DFT results

HSE06@PBE gives a two-dimensional crystal of ordered ZrS0.5Se1.5 an E_vac − E_VBM of 6.81 eV. PBEsol predicts that a two-dimensional crystal of WTe2 (isotropic in-plane strain of +3%) has an E_vac − E_VBM of 4.89 eV. r²SCAN predicts that a two-dimensional crystal of ZrS2 (isotropic in-plane strain of +1.5%) has an E_vac − E_VBM of 6.89 eV. r2SCAN+rVV10 predicts that a two-dimensional crystal of ZrSSe (remark: doubtful) has an E_vac − E_VBM of 6.26 eV. PBEsol gives a two-dimensional crystal of GeS (isotropic in-plane strain of -1.5%) an E_vac − E_VBM of 4.92 eV. PBEsol gives a two-dimensional crystal of ZrPbBr6 an E_vac − E_VBM of 6.93 eV. PBE predicts that a two-dimensional crystal of InSe (isotropic in-plane strain of -1.5%) has an E_vac − E_VBM of 6.03 eV. LDA gives a sheet of MoO3 (+1.5% biaxial strain in its plane) an E_vac − E_VBM of 8.84 eV.